Computed values

* Li2SnSe3 [Cc]: hybrid DFT (HSE06) calculated E_gap 2.36 eV